First-principles data

Compound	Space group	Functional	E_form [eV/atom]
LuTaRu4Sn2	P4/mmm	r²SCAN	-0.53